Computed values

crystal  space group  case  functional  remark  result
HfWCSi  R3m, rhombohedral  in the unit cell of WTiCSi  r2SCAN meta-GGA  -  electronic DOS in a window of about ±0.2 eV centered on the Fermi energy 0.477 states/eV per atom; Fermi velocity averaged over the Fermi surface 4.247 10⁵ m/s
TaTiC<sub>2</sub>  C2/m, monoclinic  +0.75% [001] uniaxial strain  r2SCAN meta-GGA  -  electronic DOS in a window of about ±0.2 eV centered on the Fermi energy 0.274 states/eV per atom; E<sub>strained</sub> − E<sub>unstrained</sub> 0.922 meV/atom; axial stress under uniaxial loading (tensile positive) 3.884 GPa
HfZr2Nb2N5  R3m  +0.5% uniaxial strain along [0001]  DFT (PBE)  -  electronic DOS in a window of about ±0.2 eV centered on the Fermi energy 0.361 states/eV per atom; E<sub>strained</sub> − E<sub>unstrained</sub> 0.226 meV/atom; axial stress under uniaxial loading (tensile positive) 1.439 GPa
Al<sub>2</sub>Cr<sub>3</sub>TiC<sub>2</sub>  P3m1, trigonal  under +3.38% shear between [1-100] and [11-20]  rSCAN  -  electronic DOS in a window of about ±0.2 eV centered on the Fermi energy 0.550 states/eV per atom
Sn<sub>8</sub>CuAu  C222, orthorhombic  -  SCAN  doubtful  electronic DOS in a window of about ±0.2 eV centered on the Fermi energy 0.422 states/eV per atom
SnGaMo<sub>3</sub>Zr<sub>3</sub>  R3, rhombohedral  -  r²SCAN+rVV10  -  electronic DOS in a window of about ±0.2 eV centered on the Fermi energy 1.032 states/eV per atom
AgCo  P6<sub>3</sub>/mmc, hexagonal  -  DFT-LDA  -  electronic DOS in a window of about ±0.2 eV centered on the Fermi energy 1.285 states/eV per atom; Fermi velocity averaged over the Fermi surface 2.745 10⁵ m/s; spin polarization ratio near the Fermi energy -75.47 %; maximum site-projected spin moment 1.635 μ_B
In2BNAs2  P3m1  at 4.5 GPa  DFT (PBE)  -  electronic DOS in a window of about ±0.2 eV centered on the Fermi energy 0.333 states/eV per atom
PtPdS<sub>2</sub>  P-3m1, trigonal  -  r2SCAN meta-GGA  -  electronic DOS in a window of about ±0.2 eV centered on the Fermi energy 0.377 states/eV per atom; Fermi velocity averaged over the Fermi surface 3.718 10⁵ m/s
ScBN<sub>2</sub>  C2/m, monoclinic  +2.4% (001) biaxial strain  DFT (PBE)  -  electronic DOS in a window of about ±0.2 eV centered on the Fermi energy 0.081 states/eV per atom; E<sub>strained</sub> − E<sub>unstrained</sub> 15.93 meV/atom; avg. in-plane stress (+ = tension) 11.15 GPa
Ga<sub>2</sub>In<sub>4</sub>YLu  Pmm2, orthorhombic  biaxially strained by +3% in the (001) plane, cell otherwise fixed  DFT (PBEsol)  -  electronic DOS in a window of about ±0.2 eV centered on the Fermi energy 0.413 states/eV per atom; E<sub>strained</sub> − E<sub>unstrained</sub> 16.62 meV/atom; avg. in-plane stress (+ = tension) 4.121 GPa
Ru4CuAl5  P-6m2  -  DFT-LDA  -  electronic DOS in a window of about ±0.2 eV centered on the Fermi energy 0.490 states/eV per atom